Simulation summary

SnGeS3 [P21/c, No. 14], vacancy on the Sn sublattice (V_{Sn}) by r2SCAN+rVV10 with HSE06 band edges (remark: further charges may be stable) → unpaired electrons (charge +2) 0.00, unpaired electrons (charge 0) 0.00, unpaired electrons (charge -1) 1, unpaired electrons (charge -2) 0.00
B2O3-II, B self-interstitial (B_{i}) by r2SCAN with HSE06 band edges (remark: further charges may be stable) → unpaired electrons (charge +3) 0.00, unpaired electrons (charge +2) 1, unpaired electrons (charge -1) 0.00, unpaired electrons (charge -3) 0.00
CaSnO3 [Pnma], interstitial Ca by r2SCAN with HSE06 band edges (remark: further charges may be stable) → unpaired electrons (charge +2) 0.00, unpaired electrons (charge +1) 1
CsAsSe2 [Pbca, No. 61], Se on the As site (Se_{As}) by r2SCAN+rVV10 with HSE06 band edges → unpaired electrons (charge +1) 0.00, unpaired electrons (charge 0) 1, unpaired electrons (charge -1) 0.00